PET-OMat-S (machine-learned potential) gives V₄ZnAlC₂ [P6̄m2] a bulk modulus B_0 of 155 GPa. PBEsol predicts that B₂NP [R3m] ((0001) biaxial strain, ε = +1.5%) has an elastic strain energy of 6.097 meV/atom and a half-trace of the in-plane stress tensor (compression negative) of 7.404 GPa.